DFT results

1. PdCuHf2 (Fm-3m): PBEsol V/N 17.1 A^3/atom
2. CrAu2O2 (P-3m1), under biaxial strain of +1% in the (0001) plane: HISS V/N 13.2 A^3/atom
3. Ga2Cu2Ir2TiHf (P-4m2): HSE06 V/N 14.7 A^3/atom
4. Mg4STeSe2 (Amm2): LDA+SOC V/N 26.0 A^3/atom
5. Cr7Mo (I4/mmm), under biaxial strain of -2% in the (001) plane: r2SCAN V/N 11.6 A^3/atom
6. CrLi2OBr5 (Cm): revPBE0 (remark: doubtful: it relaxed to a cell whose proportions differ from the given one's by over 8%) V/N 32.3 A^3/atom
7. ordered SiS0.5Se1.5 (Cm): r2SCAN+D3(BJ) V/N 27.2 A^3/atom
8. RhPrSi (P4/nmm): PET-OMat-S (machine-learned potential) V/N 20.8 A^3/atom